First-principles data

We ran PET-OMat-S (machine-learned potential) on TaMoN2 (space group P-6) (+1% uniaxial strain along [11-20]) and found that its energy relative to the unstrained cell is 1.169 meV/atom and its uniaxial stress, positive in tension is 3.113 GPa.

We ran PBE0 on RbKBrI (space group P4/mmm) and found that its calculated smallest direct gap is 5.717 eV.

We ran DFT (PBEsol) on MgZnO2 (space group R3m) (-2.25% biaxial strain in the (10-10) plane) and found that its mean electron effective mass is 0.24 m_e.

We ran rev-vdW-DF2 on ordered GeS0.25Se0.5Te0.25 (space group Pm, #6) (under +3.38% shear between [100] and [010]) and found that its mean distance to the nearest neighbour is 2.555 Å, its shortest distance from Se to its first shell of neighbours is 2.580 Å and its longest distance from Se to its first shell of neighbours is 2.625 Å.

We ran DFT (r2SCAN) on Cd3S2SnTe2 (space group P4/mmm, #123) and found that its volume is 25.5 Å³/atom.

When GaAl2As3 (space group P3m1) (+1.6% uniaxial strain along [1-100]) is calculated with DFT (PBEsol), the mean transverse strain is -0.390 %.

We ran DFT (r2SCAN) on FeNi6Pt (space group P4/mmm, #123) and found that its density of states within about 0.2 eV of the Fermi level is 0.965 states/eV per atom, its spin polarisation near the Fermi level is -66.96 % and its largest spin moment on one atom is 3.105 μB.

We ran DFT (PBEsol) on ordered Hg0.5Zn0.5Al3 (space group P4/mmm, #123) (+2.4% biaxial strain parallel to (110), zero out-of-plane strain) and found that its density of states within about 0.2 eV of the Fermi level is 0.389 states/eV per atom and its mean in-plane stress, positive in tension is 3.609 GPa.

When zinc blende OZn (ε_[111] = +3%, uniaxial) is calculated with HSE06@PBE, the calculated smallest direct gap is 2.365 eV. Experiment gives unstrained OZn (zinc blende, F-43m) a band gap of 3.27 eV.

When ordered Ga0.75Al0.25N (space group Pm, #6) (at p = 4 GPa) is calculated with DFT (r2SCAN), the mean electron effective mass is 0.23 m_e.

When ordered AlAs0.5Sb0.5 (space group P-4m2, #115) is calculated with PET-MAD-S 1.6 (machine-learned potential), the lowest optical phonon at the zone centre (negative if imaginary) is 77.46 cm⁻¹.

When Li2PbSi (space group P63/mmc, #194) (at p = 1 GPa) is calculated with DFT (PBE), the calculated band gap is 0.00 eV.

When Ga4Zn (space group P4/nbm, #125) is calculated with AM05, the lowest optical phonon at the zone centre (negative if imaginary) is 40.05 cm⁻¹.

We ran DFT (PBEsol) on a freestanding sheet of Se2W and found that its formation energy is -0.48 eV/atom.

We ran GFN1-xTB (tight binding) on NbMoSe4 (space group Cm) (+1.5% uniaxial strain along [100], other dimensions held) and found that its density of states within about 0.2 eV of the Fermi level is 0.718 states/eV per atom, its energy relative to the unstrained cell is 1.481 meV/atom and its uniaxial stress, positive in tension is 1.621 GPa.

When ordered W0.5Mo0.5S0.25Se1.75 (space group P3m1, #156) (biaxially strained by -1% in the (0001) plane) is calculated with vdW-DF-cx, the calculated band gap is 0.71 eV.